Formula & Space group & Case & Functional & Volume [Å³ per atom] \\
\hline
Fe4AlSi3 & P4/mmm & - & MS-PBEl & 10.5 \\
CoSbTe & Pmn21 & - & GGA-PBEsol & 20.3 \\
C2H7ClN4O5 & P21/c & 2 GPa & r²SCAN+D3(BJ) & 8.5 \\
ScSbS & P4/nmm & - & GGA-PBEsol & 21.1 \\
MoCo7 & Pmmm & - & GGA-PBEsol & 10.9 \\
NaAgI6 & P-1 & - & GGA-PBEsol & 41.0 \\
Ti2Sb2TeSe & Imm2 & - & r²SCAN & 22.3 \\
CuHg2GaS4 & C2 & - & r²SCAN & 22.0 \\